Q: What does PBE+D3(BJ) give for Sn2SSe3 (C2/m) (under biaxial strain of +1% in the (100) plane)?
A: The calculated energy gap is 0.4 eV.

Q: What does PET-MAD-S 1.6 (machine-learned potential) give for In3P2As (Pmn21)?
A: The Voigt–Reuss–Hill shear modulus is 28.03 GPa, the E_VRH is 73.02 GPa, the maximum zone-centre vibrational frequency of the computational cell is 331.6 cm-1, the energy relative to the Pmm2 ordering is 0.334 meV atom⁻¹, the ν (Hill average) is 0.302 and the empirically estimated Vickers hardness is 4.233 GPa.

Task: estimate the rVV10 result for cubic PbHfO3 (Pm-3m) (at 5 GPa).
Answer: B0 190 GPa
Experiment gives PbHfO3 (orthorhombic perovskite, Pbam) at ambient pressure a bulk modulus of 142 GPa.

Task: estimate the r2SCAN+SOC result for Sn5Si7 (Cm) (under biaxial strain of +2% in the (001) plane).
Answer: electronic density of states near the Fermi level (within about 0.4 eV) 0.057 states/eV per atom

Task: estimate the DFT (LDA) result for TaRuC2 (P-6m2) (under 3 GPa).
Answer: calculated energy gap 0.0 eV

Q: What does SevenNet-l3i5 (machine-learned potential) give for Ti2CN (R-3m) (lattice parameters set to Zr2CN values) (remark: without LO-TO splitting)?
A: The maximum zone-center phonon frequency (no LO-TO splitting) is 505 cm-1.

Q: What does SevenNet-l3i5 (machine-learned potential) give for Fe5Co4Pt (P4/mmm)?
A: The lowest zone-center optical phonon frequency (negative if imaginary) is 61.49 cm-1.

Task: estimate the DFT-PBEsol result for HfZrCrN3 (Imm2) (at 2 GPa) (remark: doubtful).
Answer: cell volume per atom 11 Å³/atom